Simulation summary

| compound | symmetry | functional | computed Eg [eV] |
|---|---|---|---|
| Si17C18 | Cm | DD-RSH-CAM | 2.94 |
| Mg3BN3 | P4/mmm | HSE | 1.26 |
| Tl₂GeTe₃ | Pnma, orthorhombic | HSEsol | 0.69 |
| YMo(BO₃)₂ | R3̄, rhombohedral | HSE | 3.95 |